Simulation summary

DFT (LDA) run on IrPtSi2, (100) surface slab, about 7 Å thick (on the ordered crystal's own axes), with Ni for the outermost Ir finished: average nearest-neighbour interatomic distance = 2.290 angstrom, vertical height h between the lowest and highest atoms = 5.038 angstrom, nearest-neighbour distance from a substitution site to the rest of the slab = 2.211 angstrom
DFT (r2SCAN) run on cubic SrF2 in Fm-3m, (110) surface, 4.1 Å film finished: average nearest-neighbour interatomic distance = 2.383 angstrom, geometric slab thickness excluding atomic radii = 2.086 angstrom, minimum nearest-neighbour distance = 2.383 angstrom
PBE+D3(BJ) run on ZrSnS4 in P2/m, sheet, 4 layers finished: average nearest-neighbour interatomic distance = 2.556 angstrom, vertical height h between the lowest and highest atoms = 20.27 angstrom, mean interlayer spacing ⟨d⟩ = 5.770 angstrom
DFT-PBE run on WMoGe2Si2 in P4mm, No. 99, (110) surface, 9.3 Å film finished: average nearest-neighbour interatomic distance = 2.567 angstrom, geometric slab thickness excluding atomic radii = 7.323 angstrom, minimum nearest-neighbour distance = 2.513 angstrom
DFT-PBEsol run on TiSi in Cmmm, (010) surface, 12.4 Å film finished: average nearest-neighbour interatomic distance = 2.618 angstrom, geometric slab thickness excluding atomic radii = 10.44 angstrom, minimum nearest-neighbour distance = 2.617 angstrom
DFT-PBEsol run on Co4SiGe in P2_1/m, No. 11, (010) surface, 3.7 Å film finished: average nearest-neighbour interatomic distance = 2.375 angstrom, geometric slab thickness excluding atomic radii = 2.271 angstrom, minimum nearest-neighbour distance = 2.304 angstrom
PBE+D3(BJ) run on BiSbTe3 in R-3m, No. 166, isolated sheet, 1 layer finished: average nearest-neighbour interatomic distance = 3.051 angstrom, vertical height h between the lowest and highest atoms = 7.499 angstrom, length of lattice vector a = 4.293 angstrom
DFT-PBE run on MgZn2S2Se in I-4m2, No. 119, (100) surface, 6.0 Å film finished: average nearest-neighbour interatomic distance = 2.361 angstrom, geometric slab thickness excluding atomic radii = 4.359 angstrom, minimum nearest-neighbour distance = 2.304 angstrom
DFT-PBE run on AlGaP2 in P3m1, No. 156, (11-20) surface, 3.9 Å film finished: average nearest-neighbour interatomic distance = 2.306 angstrom, geometric slab thickness excluding atomic radii = 2.295 angstrom, minimum nearest-neighbour distance = 2.305 angstrom
DFT (LDA) run on MoIr in P-6m2, (11-20) surface, 5.5 Å film finished: average nearest-neighbour interatomic distance = 2.579 angstrom, geometric slab thickness excluding atomic radii = 3.764 angstrom, minimum nearest-neighbour distance = 2.577 angstrom
DFT-PBE run on GaAlSb2 in R3m, No. 160, (11-20) surface, 8.8 Å film finished: average nearest-neighbour interatomic distance = 2.682 angstrom, geometric slab thickness excluding atomic radii = 7.219 angstrom, minimum nearest-neighbour distance = 2.668 angstrom
DFT-PBE run on Ga2AlAsSb2 in Imm2, No. 44, (010) surface, 8.6 Å film finished: average nearest-neighbour interatomic distance = 2.582 angstrom, geometric slab thickness excluding atomic radii = 7.085 angstrom, minimum nearest-neighbour distance = 2.475 angstrom
DFT-PBE run on ZrNiSi2 in Pmn2_1, No. 31, (010) surface, 17.2 Å film finished: average nearest-neighbour interatomic distance = 2.447 angstrom, geometric slab thickness excluding atomic radii = 15.28 angstrom, minimum nearest-neighbour distance = 2.321 angstrom
DFT-PBE run on Hf4ZrC2N3 in Imm2, No. 44, (010) surface, 4.6 Å film finished: average nearest-neighbour interatomic distance = 2.208 angstrom, geometric slab thickness excluding atomic radii = 2.489 angstrom, minimum nearest-neighbour distance = 2.155 angstrom
DFT-PBE run on beta-Cu2HgI4, (101) surface, 5.6 Å film finished: average nearest-neighbour interatomic distance = 2.586 angstrom, geometric slab thickness excluding atomic radii = 4.465 angstrom, minimum nearest-neighbour distance = 2.540 angstrom
DFT-PBEsol run on IrPd2NiSi2 in P3m1, No. 156, (11-20) surface, 4.0 Å film finished: average nearest-neighbour interatomic distance = 2.320 angstrom, geometric slab thickness excluding atomic radii = 2.733 angstrom, minimum nearest-neighbour distance = 2.263 angstrom